Computed values

Within rev-vdW-DF2, the surface reaction HCN* → CH* + N* on the Si-terminated IrSi(011) surface (axes b < a < c) (remark: a much lower path may exist) is found to have a C-N distance in the transition state (breaking bond) of 1.93 Å, a magnitude of the transition state's imaginary frequency (rigid slab) of 453 cm-1, a net Bader charge on the adsorbate in the transition state of -1.95 e and a zero-point correction to the forward barrier of -0.06 eV.

Within rev-vdW-DF2, NCCN* → CCN* + N* on Ir(211) is found to have a C-N distance in the transition state (breaking bond) of 2.01 Å, a magnitude of the transition state's imaginary frequency (rigid slab) of 367 cm-1, a net Bader charge on the adsorbate in the transition state of -1.03 e and a zero-point correction to the forward barrier of -0.05 eV.

Within rev-vdW-DF2, the dissociation step *CHNH2 → *NH2 + *CH on the (110) facet of CoSi2 terminated by both Co and Si is found to have a C-N distance in the transition state (breaking bond) of 2.21 Å, a magnitude of the transition state's imaginary frequency (rigid slab) of 281 cm-1, a net Bader charge on the adsorbate in the transition state of -1.40 e and a zero-point correction to the forward barrier of -0.12 eV.

the reaction CNC(CH2)NC* → CH2CNC* + CN* on Rh(111) was studied in rev-vdW-DF2, where its C-N distance in the transition state (breaking bond) equals 1.88 Å, its magnitude of the transition state's imaginary frequency (rigid slab) equals 384 cm-1, its net Bader charge on the adsorbate in the transition state equals -0.84 e and its zero-point correction to the forward barrier equals -0.09 eV.

Within rev-vdW-DF2, the reaction CH3NH2* → CH3* + NH2* on Al/Ni-terminated NiAl(110) is found to have a C-N distance in the transition state (breaking bond) of 2.39 Å, a magnitude of the transition state's imaginary frequency (rigid slab) of 481 cm-1, a net Bader charge on the adsorbate in the transition state of -0.50 e and a zero-point correction to the forward barrier of -0.22 eV.

Within rev-vdW-DF2, CNC(CH3)(O)NC(a) → CH3C(O)NC(a) + CN(a) on the nickel (111) surface is found to have a C-N distance in the transition state (breaking bond) of 1.74 Å, a magnitude of the transition state's imaginary frequency (rigid slab) of 332 cm-1, a net Bader charge on the adsorbate in the transition state of -1.15 e and a zero-point correction to the forward barrier of -0.02 eV.

CH2NH(a) → CH2(a) + NH(a) on the ruthenium (10-15) surface was studied in rev-vdW-DF2, where its C-N distance in the transition state (breaking bond) equals 2.12 Å, its magnitude of the transition state's imaginary frequency (rigid slab) equals 489 cm-1, its net Bader charge on the adsorbate in the transition state equals -0.80 e and its zero-point correction to the forward barrier equals -0.16 eV.